According to r2SCAN molecular dynamics, one impact of a neutral 50 eV Ar atom on α-cristobalite SiO2(101) with 4.9 single silanols per nm², after adding 2.5 HF per nm² (incident along the normal, on a line that passes 1.30 Å from O 1.1 Å below the top and 0.26 Å from Si 2.1 Å below the top, slab at 0 K) (remark: not checked against measurements; one trajectory, not a mean) has a KE of reflected Ar of 1.06 eV, a final-to-initial energy ratio of scattered Ar of 2.1 %, an outgoing angle of the reflected argon atom with respect to the surface normal of 36 ° and a scattering angle of reflected Ar relative to the incident direction of 144 °.
According to r2SCAN molecular dynamics, one impact of a neutral 25 eV Ar atom on Si(100)-(2×1), with one H on each dimer atom, after adding 5.1 HF per nm² (incident along the normal, aimed at a point 0.1 Å from the highest Si atom, on a line that passes 1.17 Å from H 1.0 Å above the top and 1.29 Å from H 0.5 Å above the top, slab at 0 K) (remark: not checked against measurements; one trajectory, not a mean) has a KE of reflected Ar of 0.35 eV, a final-to-initial energy ratio of scattered Ar of 1.4 %, an outgoing angle of the reflected argon atom with respect to the surface normal of 16 ° and a scattering angle of reflected Ar relative to the incident direction of 164 °.